Calculated properties

SbAl3N2P2 (P3m1) by OFR2 → DOS within ~0.2 eV of E_F 0.194 states/eV per atom
Ti2Mn2VFeAl2 (P-4m2) by PET-OMat-S (machine-learned potential) → heat of formation -0.27 eV atom⁻¹